We ran DD-RSH-CAM on sillimanite (Al2SiO5) (space group Pnma, #62) and found that its calculated excess of the least direct gap over the band gap by DD-RSH-CAM is 0.13 eV.
When half-Heusler LiZnAs (space group F-43m) is calculated with DD-RSH-CAM with spin-orbit coupling, the calculated excess of the least direct gap over the band gap by DD-RSH-CAM is 0.22 eV.
When Sc4Ti3O12 (space group P-1) is calculated with DD-RSH-CAM, the calculated excess of the least direct gap over the band gap by DD-RSH-CAM is 0.08 eV.
When rhombohedral ZnHgS2 (space group R3m, #160) is calculated with DD-RSH-CAM with spin-orbit coupling, the calculated excess of the least direct gap over the band gap by DD-RSH-CAM is 0.00 eV.
When MgHgSe2 (space group I-42d) is calculated with DD-RSH-CAM with spin-orbit coupling, the calculated excess of the least direct gap over the band gap by DD-RSH-CAM is 0.00 eV.
We ran DD-RSH-CAM with spin-orbit coupling on rhombohedral SnIn2ZnO6 (space group R3, #146) and found that its calculated excess of the least direct gap over the band gap by DD-RSH-CAM is 0.01 eV.
We ran DD-RSH-CAM on rhombohedral Sc2C3N6 (space group R-3c, #167) and found that its calculated excess of the least direct gap over the band gap by DD-RSH-CAM is 0.06 eV.
We ran DD-RSH-CAM with spin-orbit coupling on CaY2Se2S2 (space group Pnma) and found that its calculated excess of the least direct gap over the band gap by DD-RSH-CAM is 0.00 eV.